We ran r2SCAN on an O atom (neighbours Ga at 1.85 Å (which has 4 O), Ga at 1.92 Å (4 O), Zn at 1.96 Å (4 O); 2.76 Å from the defect) at an O vacancy (charge 0; the missing O was bonded to 2 Ga and 1 Zn; nearest metals Zn at 1.5 Å, Ga at 1.9 Å, Ga at 2.4 Å, Zn at 3.2 Å and Zn at 3.4 Å) in amorphous Ga-Zn mixed oxide with a molar Ga-to-Zn ratio of 1:2 (remark: such values missed their lab check; a learned potential made the glass; the sign means little, as η is near 1) and found that its quadrupole coupling C_Q of ¹⁷O is 5.54 MHz and its field-gradient asymmetry η is 1. We ran optB86b-vdW on monolayer WSe2 on a polar monolayer of CuBiP2Se6 (2×2 on 1×1 cells, the polar layer strained to fit, the polar layer's dipole away from WSe2, which lies on its side without the Cu) (remark: not checked against measurements) and found that its valence band offset (WSe2's edge minus the polar layer's) is 0.666 eV and its valence band edge of WSe2 relative to the vacuum below the polar layer is -4.977 eV. When the reactant complex of the gas-phase reaction RuCp2 + Si(OH)(OSiH3)3 → RuCp(OH) + Si(OSiH3)3(cyclo[CHCHCHCHCH]) (singlet; second reactant: a molecular model of a lone silanol; surface modeled: silica) is calculated with ωB97X-D3(BJ), the entropy at 298 K and 1 bar relative to the separated reactants is -183.5 J/(mol K) and the total Hirshfeld charge on the first reactant's atoms is 0.08 e. When Y migration by the vacancy mechanism in Nb2N [P-31m] (on Nb's site, paired with a vacancy of Nb, rich limits set by the pure elements or spontaneous vacancies, ignoring other compounds) is calculated with optB86b-vdW on r2SCAN geometries (remark: the same calculation in r2SCAN missed its lab check; diffusion in real samples may be far faster), the activation energy of diffusion with equilibrium vacancies (Nb-rich) is 6.30 eV and the activation energy of diffusion with equilibrium vacancies (N-rich) is 4.72 eV. When the reaction Ga-O + H2 → Ga-H + H-O of one molecule with one Ga-O bond in glassy Ga2O3 (one representative bond, d(Ga–O) = 1.92 Å, forming ∠Ga–O–Ga = 113° and 115°, attacked Ga bound to 5 O, leaving O to 3 Ga) is calculated with r2SCAN on r2SCAN+rVV10 geometries (remark: barely checked against measurements; a learned potential made the glass; probably about 0.2 eV too low, to judge by coupled cluster on molecules; the search is unsure in glasses with a metal; reducing the cations instead may be far more favourable; a higher saddle may lie on the way), the transition-state energy (relative to the free gas and the empty glass) is 2.27 eV and the activation barrier (from the molecule's lowest state beside the bond) is 1.53 eV. We ran r2SCAN on an O atom (bonded to 1 In, 1 Ga and 1 Zn; 2.74 Å from the defect) at an O vacancy holding two H (charge 0; as two H on metals; the missing O was bonded to 2 In, 1 Ga and 1 Zn; nearest metals In at 2.0 Å, Ga at 2.3 Å, Zn at 2.6 Å, In at 2.6 Å and Zn at 3.5 Å) in low-density amorphous InGaZnO4 (4.75 g/cm³) (remark: such values missed their lab check; a learned potential made the glass; includes a lasting rearrangement of the glass) and found that its quadrupole coupling C_Q of ¹⁷O is 5.32 MHz and its field-gradient asymmetry η is 0.02. We ran PBEsol on Mg at the coincidence interface of Cu(111) with Al-terminated wurtzite AlN(0001) (one solute atom per 0.72 nm², matched at 13:9 surface cells, rotated by 13.9°, AlN strained by -2.2% and -2.2%) (remark: the same calculation in r2SCAN missed its lab check; an idealized interface, with no sites tried inside the AlN; the conductor would break within itself first) and found that its Rice-Wang change in the work of separation per solute atom (negative if embrittling) (solute on the Cu fracture surface) is -0.52 eV. We ran RPBE on the H_i-V_W complex in tungstenite (S2W) [No. 194] (2H polytype, at the measured lattice, charge 0, Cs symmetry, local vibrational mode: the 2nd highest of 3, a bend or wag of H across its bond to S) and found that its harmonic wavenumber is 682 cm-1. We ran rev-vdW-DF2 on the reaction SiH4* → SiH3* + H* on Si-terminated CoSi2(111) precovered with 6.3 CH2CHCH2 per nm² (1.12 nm² cell) (remark: this method missed its lab check on clean surfaces' barriers; the barrier may be too high, as the path starts above the reactants' lowest state; the surface itself rearranges; the layer rearranges into a higher form than its reference, and a lower one may exist; the search may have missed a lower arrangement of the layer; the barrier may be too low, as DFT didn't follow the whole path) and found that its energy of the transition state relative to the gas-phase reactant is 2.07 eV. When the metathesis reaction GeH3Cl + SiH4 → GeH4 + SiH3Cl in the gas phase is calculated with ωB97X-D3(BJ), the Ge-Cl distance (reacting bond in the first reactant) is 2.15 Å, the Ge-Cl Mayer bond order (reacting bond in the first reactant) is 1.01, the Hirshfeld charge on the Ge in the first reactant is 0.33 e, the Si-H distance (reacting bond in the second reactant) is 1.48 Å, the Si-H Mayer bond order (reacting bond in the second reactant) is 0.96 and the Hirshfeld charge on the Si in the second reactant is 0.29 e. When Pd_Al in wurtzite AlN (q = -3) is calculated with PBEsol (remark: from a small supercell, whose images affect the defect strongly; rough, as an atom is too loosely held to be harmonic), the stretching force constant between Pd and N (the nearest N) is 5.6 eV/Å², the stretching force constant between Pd and N (the 2nd nearest N) is 4.7 eV/Å² and the stretching force constant between Pd and N (the 3rd to 4th nearest N) is 2.5 eV/Å². When the gas-phase dissociative ionization e⁻ + MnCp(C2Me2)(CO) → MnCp(C2Me2) + CO⁺ + 2 e⁻ (C2Me2: 2-butyne) is calculated with B2GP-PLYP-D3(BJ)//ωB97X-D3(BJ) (remark: not checked against measurements; a ground state's spin is unsure; spin-contaminated), the thermochemical threshold energy at 0 K is 14.59 eV.